Computed values

## SnGeO4 [Cmmm], neutral missing Ge atom (v_Ge), 24-atom simulation cell, with respect to the elemental phases
LAK results
remark: doubtful: it includes the strain energy of another functional's geometry
formation energy E_f: 12.38 eV

## rock-salt CsBr [Fm-3m], neutral Br vacancy, 32-atom cell, Br-rich
SevenNet-l3i5+D3(BJ) (machine-learned potential) results
formation energy E_f: 2.31 eV

## Zr4S4Te3Se, two-dimensional crystal
revPBE results
workfunction: 4.90 eV

## Al2GaInP4 [Pm], neutral P-on-Ga antisite defect (P_Ga), simulation box of 32 atoms
LAK results
computed HOMO-LUMO gap: 0.750 eV

## MnCoNi6 [P4/mmm]
GGA-PBEsol results
net magnetization: 1.13 μB per atom

## SnSi2Ge3 [P3m1], neutral Ge-on-Sn antisite defect (Ge_Sn), 24-atom simulation cell, with respect to the elemental phases
GGA-PBEsol results
formation energy E_f: -0.25 eV

## (11-20)-oriented AuLuGe surface [P6_3mc], film 6.5 angstroms in thickness
GGA-PBE results
remark: doubtful: it includes the strain energy of another functional's geometry
specific surface energy: 1.28 J m-2

## InScN2 [Pmmn]
rev-vdW-DF2 results
electron effective mass m*: 0.87 m0